At the rev-vdW-DF2 level, Mg₂In₂S₃Te₂ (P-3m1) shows a mean atomic volume of 26.3 Å³/atom.
According to hybrid DFT (HSE06), stannite-type Cu₂CdSiTe₄ (-3% uniaxial strain along [100], other dimensions held) has an average nearest-neighbor distance of 2.569 Å, a shortest Cu–neighbor distance in the first coordination shell of 2.567 Å and a longest center-to-vertex distance in the Cu coordination polyhedron of 2.568 Å.
At the PET-OMAD-S (machine-learned potential) level, ZnLaAg2 (R-3m) shows an E_f of -0.18 eV per atom.
According to DFT (r2SCAN), CrPt₅ (P4/mmm) has a lattice constant a of 2.771 Å, a c of 11.73 Å, a mass per unit volume of 18.94 g/cm3, an average nearest-neighbor distance of 2.718 Å and a mean interatomic distance between chromium and its 12 nearest neighbouring atoms of 2.700 Å.